DFT results

Compound & Symmetry & System & Method & Remark & Result \\
\hline
AuGaAl & I-4m2 & neutral Al-on-Ga antisite, under +4.5% of biaxial strain in the (001) plane, 24-atom cell, from the pure elements & rev-vdW-DF2 & doubtful: it includes the strain energy of another functional's geometry & E$_{form}$ -0.39 eV \\
Li$_2$PdO$_2$ & Immm, orthorhombic & - & HSE06@PBE & - & calculated largest E$_g$ near the Fermi energy 2.997 eV; calculated electronic gap between occupied and empty levels 2.997 eV \\